Q: What does harmonic transition-state theory on optB88-vdW//rev-vdW-DF2 give for the reaction chain-C6* → CCCC* + C2* on Ni/Si-terminated NiSi(111) (chain-C6: a chain of bare carbon atoms) (remark: the same calculation in rev-vdW-DF2 missed its lab check on barriers; the saddle has no imaginary mode on a rigid slab; the barrier may be too low, as DFT didn't follow the whole path)?
A: The log10 of the backward rate constant in site⁻¹ s⁻¹ at 300 °C and unit coverages is -0.9.

Task: estimate the LAK on r2SCAN geometries result for an In atom (bonded to 6 O; 3.91 Å from the defect) at an O vacancy (charge +2; the missing O was bonded to 1 In and 3 Zn; nearest metals Zn at 2.0 Å, In at 2.3 Å, Zn at 2.4 Å, Zn at 2.5 Å and In at 3.6 Å) in amorphous In-Ga-Zn oxide (In:Ga:Zn = 5:1:6) (remark: such values missed their lab check, which had only other elements; a learned potential made the glass; the sign means little, as η is near 1).
Answer: ¹¹⁵In quadrupolar coupling constant C_Q -176 MHz

Task: estimate the r2SCAN+rVV10//rev-vdW-DF2 result for C$_2$H$_6$ adsorbed on the Ni(111) surface (remark: the same calculation in rev-vdW-DF2 missed its lab check on binding energies).
Answer: Gibbs free energy change on adsorption (harmonic) at 200 °C and 10 Pa 0.64 eV, Gibbs free energy change on adsorption (harmonic) at 300 °C and 10 Pa 0.83 eV and Gibbs free energy change on adsorption (harmonic) at 400 °C and 10 Pa 1.01 eV

Q: What does r2SCAN meta-GGA give for N on Si's site next to interstitial C in diamond cubic Si (Fd-3m) (charge -1, C1 symmetry, local vibrational mode: the highest of 5)?
A: The mode kinetic energy fraction on the defect N is 0.77, the kinetic energy fraction of the mode localized on a Si neighbor at 1.75 Å from the defect N is 0.10, the kinetic energy fraction of the mode localized on a Si neighbor at 1.77 Å from the defect N is 0.07, the kinetic energy fraction of the mode localized on a Si neighbor at 1.78 Å from the defect N is 0.05 and the angular deviation from ⟨111⟩ of the motion of the nitrogen atom in the defect is 6 degrees.

Q: What does optB88-vdW//rev-vdW-DF2 give for the reaction ScCl3* + Al* → ScCl2* + AlCl* on Al/Sc-terminated Al3Sc(111) precovered with 16.4 Al per nm² (1.16 nm² cell) (remark: the same calculation in rev-vdW-DF2 missed its lab check on clean surfaces' barriers; the surface itself rearranges; the layer rearranges into a lower form than its reference; an adsorbed state may be short-lived)?
A: The energy barrier measured from the isolated adsorbed reactants is 0.70 eV.

Task: estimate the LAK on r2SCAN geometries result for the 36 Ga atoms in amorphous Ga-Zn oxide (Ga:Zn = 1:1) (defect-free, quenched sample 2) (remark: such values missed their lab check; a learned potential made the glass).
Answer: absolute gallium-71 quadrupolar coupling C_Q averaged over all gallium atoms 16.9 MHz, magnitude of the ⁷¹Ga quadrupole coupling constant C_Q averaged over the 27 atoms with 4 O nearest neighbors 16.0 MHz and magnitude of the ⁷¹Ga quadrupole coupling constant C_Q averaged over the 9 atoms with 5 O nearest neighbors 19.5 MHz

Q: What does r2SCAN meta-GGA give for an O atom (bonded to 1 In, 1 Ga and 1 Zn; 2.82 Å from the defect) at an O vacancy holding one H (charge -1; as H on metal; the missing O was bonded to 3 Ga; nearest metals Ga at 1.5 Å, Ga at 1.6 Å, Ga at 2.1 Å, Ga at 2.7 Å and Ga at 3.4 Å) in amorphous In-Ga-Zn-O (In:Ga:Zn = 1:4:1) (remark: not checked against measurements; a learned potential made the glass; metals trap two of the electrons, and in HSE06 such forms are almost never as stable as charge +1; without the cell's charged background, about 0.2 eV higher per unit of positive charge; with the core hole its sign may differ)?
A: The initial-state contribution to the O 1s binding energy shift from the average over O atoms in the defect-free film is -0.72 eV and the O 1s binding energy shift without final-state effects, relative to the same atom in the absence of the defect is -0.27 eV.

Q: What does transition-state theory on rev-vdW-DF2//r2SCAN+rVV10 (no better than guessing on published processes) give for the initial uptake of tetrakis(dimethylamido)hafnium after the inhibitor hexamethyldisilazane (100 Pa; a full layer wherever it stays) on bare W(110) versus amorphous HfO2 with 6.7 OH per nm² (precursor at 10 Pa) (remark: this method missed its lab check on sticking probabilities; first steps on ideal surfaces, not a film's selectivity; one patch of a glass that a learned potential made; this approach missed its lab check on selectivity)?
A: The log10 of the ratio of the uptake rate on W(110) to that on HfO$_2$ at 150 °C is -13.2, the log10 of the ratio of the uptake rate on W(110) to that on HfO$_2$ at 250 °C is -12.8 and the log10 of the ratio of the uptake rate on W(110) to that on HfO$_2$ at 350 °C is -12.2.